{"formula": "Rb2SrThSe4", "sg": "P2/m", "xc": "r2SCAN+rVV10 shifted to the HSE06 gap", "refractive index (589 nm, 38° from c)": 2.22, "refractive index n_b at 589 nm": 2.35, "refractive index at 589 nm for light polarized at 20° to a": 2.36}
{"formula": "C₈H₁₇Cl₄N₃O₄Sn", "sg": "#46", "xc": "r2SCAN+rVV10 shifted to the HSE06 gap", "refractive index n along [100] at λ = 589 nm": 1.66, "refractive index n_b at 589 nm": 1.65, "n (E ∥ c, λ = 589 nm)": 1.66}
{"formula": "C26H30N8O6S2", "sg": "P-1", "xc": "r2SCAN+rVV10 shifted to the HSE06 gap", "index of refraction at 14° to the b-axis for a wavelength of 589 nm": 1.64, "refractive index at 589 nm for light polarized at 27° to a": 1.83, "refractive index (589 nm, 27° from c)": 2.23}
{"formula": "Na₂Sr₃ThS₆", "sg": "#12", "xc": "r2SCAN+rVV10 shifted to the HSE06 gap", "refractive index n_b at 589 nm": 2.22, "refractive index at 589 nm for light polarized at 7° to a": 2.23, "refractive index at 589 nm nearly normal to the ab plane": 2.25}
{"formula": "CsNaAgBr₃", "sg": "#11", "xc": "r2SCAN+rVV10 shifted to the HSE06 gap", "refractive index (589 nm, 8° from c)": 1.80, "refractive index n_b at 589 nm": 1.81, "n(589 nm) nearly ⊥ bc": 1.81}
{"formula": "LiCa₂TcN₄", "sg": "#31", "xc": "r2SCAN shifted to the HSE06 gap", "refractive index n along [100] at λ = 589 nm": 2.56, "refractive index n_b at 589 nm": 2.52, "n (E ∥ c, λ = 589 nm)": 2.45}
{"formula": "Cu₂MnSnSe₃S", "sg": "#8", "xc": "r2SCAN shifted to the HSE06 gap", "refractive index at 589 nm for light polarized at 21° to a": 3.01, "index of refraction at 10° to the b-axis for a wavelength of 589 nm": 3.09, "refractive index (589 nm, 54° from c)": 3.46}
{"formula": "MnOF", "sg": "#12", "xc": "r2SCAN+U shifted to the HSE06 gap", "refractive index at 589 nm for light polarized at 7° to a": 1.74, "refractive index at 589 nm nearly normal to the ab plane": 2.04, "RI (λ = 589 nm, close to the ac-plane normal)": 2.27}
{"formula": "TlAg2TcCl8", "sg": "P-1", "xc": "r2SCAN+rVV10 shifted to the HSE06 gap", "refractive index (589 nm, 16° from c)": 2.22, "index of refraction at 38° to the b-axis for a wavelength of 589 nm": 2.12, "refractive index at 589 nm for light polarized at 11° to a": 2.62}
{"formula": "NbOICl₂", "sg": "#5", "xc": "r2SCAN+rVV10 shifted to the HSE06 gap", "RI (589 nm, ⊥ bc plane)": 2.38, "refractive index n_b at 589 nm": 2.72, "n (E ∥ c, λ = 589 nm)": 3.28}
{"formula": "C₁₄H₁₇ClN₂OS₂", "sg": "#2", "xc": "r2SCAN+rVV10 shifted to the HSE06 gap", "refractive index at 589 nm for light polarized at 18° to a": 1.74, "index of refraction at 39° to the b-axis for a wavelength of 589 nm": 1.81, "refractive index (589 nm, 52° from c)": 2.05}
{"formula": "MnTeO3", "sg": "Pnma", "xc": "r2SCAN+U shifted to the HSE06 gap", "refractive index n along [100] at λ = 589 nm": 2.13, "refractive index n_b at 589 nm": 2.26, "n (E ∥ c, λ = 589 nm)": 2.24}
{"formula": "SrYAl3O7", "sg": "Cmm2", "xc": "r2SCAN shifted to the HSE06 gap", "refractive index n along [100] at λ = 589 nm": 1.74, "refractive index n_b at 589 nm": 1.72, "n (E ∥ c, λ = 589 nm)": 1.72}
{"formula": "Ag(VO)₂(PO₄)₂", "sg": "#14", "xc": "r2SCAN+U shifted to the HSE06 gap", "refractive index (589 nm, 23° from c)": 2.10, "refractive index at 589 nm for light polarized at 25° to a": 2.15, "refractive index n_b at 589 nm": 2.36}
{"formula": "Gd₃CuO₆", "sg": "#2", "xc": "r2SCAN shifted to the HSE06 gap", "refractive index at 589 nm for light polarized at 39° to a": 2.08, "refractive index (589 nm, 32° from c)": 2.49, "index of refraction at 20° to the b-axis for a wavelength of 589 nm": 2.67}
{"formula": "ZnSn(BO₃)₂", "sg": "#148", "xc": "r2SCAN shifted to the HSE06 gap", "n_o(589 nm)": 1.85, "n (E ∥ c, λ = 589 nm)": 1.77}
{"formula": "monoclinic BaBiO3", "sg": "C2/m", "xc": "r2SCAN shifted to the HSE06 gap", "refractive index (589 nm, 11° from c)": 1.80, "RI (λ = 589 nm, close to the ac-plane normal)": 1.98, "refractive index at 589 nm for light polarized at 25° to a": 1.88}
{"formula": "Rb3OsO4(OH)2", "sg": "P21/m", "xc": "r2SCAN shifted to the HSE06 gap", "refractive index at 589 nm for light polarized at 8° to a": 1.85, "refractive index at 589 nm nearly normal to the ab plane": 2.05, "refractive index n_b at 589 nm": 2.09}
{"formula": "LiTiON", "sg": "#59", "xc": "r2SCAN shifted to the HSE06 gap", "refractive index n along [100] at λ = 589 nm": 3.00, "refractive index n_b at 589 nm": 3.33, "n (E ∥ c, λ = 589 nm)": 2.52}
{"formula": "Tl2CaNb2O7", "sg": "C2/m", "xc": "r2SCAN+rVV10 shifted to the HSE06 gap", "refractive index at 589 nm for light polarized at 37° to a": 2.33, "refractive index n_b at 589 nm": 2.39, "refractive index (589 nm, 26° from c)": 2.50}
{"formula": "TlPuGeO₅", "sg": "#2", "xc": "r2SCAN shifted to the HSE06 gap", "refractive index at 589 nm for light polarized at 5° to a": 2.45, "index of refraction at 17° to the b-axis for a wavelength of 589 nm": 2.56, "refractive index at 589 nm nearly normal to the ab plane": 2.76}
{"formula": "FeW(PO4)2", "sg": "P21/m", "xc": "r2SCAN+U shifted to the HSE06 gap", "refractive index at 589 nm for light polarized at 36° to a": 1.84, "refractive index (589 nm, 39° from c)": 1.87, "refractive index n_b at 589 nm": 1.88}
{"formula": "NaPrCu2F8", "sg": "I422", "xc": "r2SCAN shifted to the HSE06 gap", "n_o(589 nm)": 1.49, "n (E ∥ c, λ = 589 nm)": 1.51}
{"formula": "BiTiTaO₆", "sg": "#163", "xc": "r2SCAN shifted to the HSE06 gap + spin-orbit coupling", "n_o(589 nm)": 2.48, "n (E ∥ c, λ = 589 nm)": 2.45}
{"formula": "Pa₂H₄Te₃", "sg": "#12", "xc": "r2SCAN shifted to the HSE06 gap", "refractive index n_b at 589 nm": 4.06, "refractive index (589 nm, 34° from c)": 4.84, "refractive index at 589 nm for light polarized at 25° to a": 5.97}
{"formula": "GeAsP", "sg": "#1", "xc": "r2SCAN+rVV10 shifted to the HSE06 gap", "refractive index (589 nm, 18° from c)": 4.28, "refractive index at 589 nm for light polarized at 44° to a": 4.64, "index of refraction at 44° to the b-axis for a wavelength of 589 nm": 4.88}
{"formula": "K₃Bi₂(PO₄)₃", "sg": "#15", "xc": "r2SCAN shifted to the HSE06 gap", "refractive index at 589 nm for light polarized at 44° to a": 1.81, "refractive index (589 nm, 19° from c)": 1.83, "refractive index n_b at 589 nm": 1.83}
{"formula": "V₂Te₉", "sg": "#15", "xc": "r2SCAN+rVV10 shifted to the HSE06 gap", "refractive index at 589 nm for light polarized at 38° to a": 3.80, "refractive index (589 nm, 41° from c)": 4.12, "refractive index n_b at 589 nm": 3.96}
{"formula": "BiNiNpO₆", "sg": "#163", "xc": "r2SCAN+U shifted to the HSE06 gap", "n_o(589 nm)": 2.64, "n (E ∥ c, λ = 589 nm)": 2.71}
{"formula": "RaGeN₂", "sg": "#64", "xc": "r2SCAN shifted to the HSE06 gap", "refractive index n along [100] at λ = 589 nm": 2.36, "refractive index n_b at 589 nm": 2.34, "n (E ∥ c, λ = 589 nm)": 2.34}
{"formula": "TlUCl₅", "sg": "#15", "xc": "r2SCAN+U shifted to the HSE06 gap", "refractive index (589 nm, 14° from c)": 1.76, "refractive index n_b at 589 nm": 1.82, "refractive index at 589 nm for light polarized at 37° to a": 1.84}
{"formula": "C₁₄H₁₅Br₂NO", "sg": "#2", "xc": "r2SCAN+rVV10 shifted to the HSE06 gap", "index of refraction at 25° to the b-axis for a wavelength of 589 nm": 1.63, "refractive index at 589 nm for light polarized at 44° to a": 1.86, "refractive index (589 nm, 23° from c)": 1.89}